Computed values

amorphous HfO₂ surface bearing 6.7 OH groups per nm², tetrakis(ethylmethylamido)hafnium adsorbed, 1.19 nm² cell
functional: transition-state theory on HSE06-D3(BJ)//r2SCAN+rVV10
remark: not checked against measurements; crowded by its periodic images; includes a rearrangement of the surface; one patch of a glass that a learned potential made
Arrhenius E_a for molecular desorption at 250 °C: 2.15 eV
log10 k_des (k_des in s⁻¹) for desorption of the intact molecule at 150 °C: -2.3
log10 k_des (k_des in s⁻¹) for desorption of the intact molecule at 250 °C: 2.6
log10 k_des (k_des in s⁻¹) for desorption of the intact molecule at 350 °C: 5.9
log10 k_des (k_des in s⁻¹) for desorption of the intact molecule at 450 °C: 8.3

TiN(111), with a full layer of O in the places of the next N, and H on one O in three, bis(acetylacetonato)dicarbonylruthenium adsorbed, 1.62 nm² cell, gas at 10 Pa
functional: transition-state theory on rev-vdW-DF2//r2SCAN+rVV10
remark: not checked against measurements
log₁₀ of the equilibrium fractional surface coverage of the undissociated molecule at 250 °C, reactions excluded: -10.0